Simulation summary

Within rev-vdW-DF2, adsorbed Al(CH3)3Cl on θ-CuAl2(101) with mixed Al/Cu termination is found to have a shortest bond from adsorbate Cl to surface Al of 2.27 Å, a longest Al-C bond length within the adsorbate of 2.02 Å and a Al-Cl bond length within the adsorbate of 2.55 Å. single Cl atom on CoAl(110) (Al/Co termination) with 14.3 preadsorbed Al per nm² (supercell area of 0.91 nm²) was studied in rev-vdW-DF2, where its shortest bond from adsorbate Cl to surface Al equals 2.13 Å. atomic Cl adsorbed on Al/Cu-terminated η2-CuAl(001) (axes b < c < a) was studied in rev-vdW-DF2, where its shortest bond from adsorbate Cl to surface Al equals 2.17 Å. Ti(CH3)Cl3 adsorbed on Al-terminated Al3Ti(110) precovered with 17.1 H per nm² (1.4 nm² cell) was studied in rev-vdW-DF2 (remark: the search may have missed a lower arrangement of the layer), where its shortest bond from adsorbate Cl to surface Al equals 2.36 Å, its Ti-C bond length within the adsorbate equals 2.07 Å, its C-H bond length within the adsorbate equals 1.10 Å and its longest Ti-Cl bond length within the adsorbate equals 2.45 Å.